PET-OMAD-S (machine-learned potential) run on Li2AuZnCd4 [R3m] (remark: without LO-TO splitting) finished: highest optical phonon frequency at Γ = 346 cm-1
PBEsol run on WVC₂ [Pmm2, #25], +2.4% shear strain between [001] and [100] finished: DOS within ~0.2 eV of E_F = 0.742 states/eV per atom, mean Fermi speed = 2.956 10⁵ m/s, strain-induced change in total energy = 3.314 meV/atom, τ = 4.582 GPa